Simulation summary

When interstitial H near the interface of SiO2 on relaxed Si0.25Ge0.75(001) (1.2 Å into the amorphous SiO2 from interface 2, bonded to 1 Ge at charge +1, bonded to 1 Si at charge -1) is calculated with HSE06 (remark: one site in one model; shallow levels aren't counted; its rebonding leaves an atom further out short of a bond; its depth differs with its charge), the stable charge with the Fermi level at the VBM of Si0.25Ge0.75 is 1 e and the stable charge with the Fermi level at the CBM of Si0.25Ge0.75 is -1 e.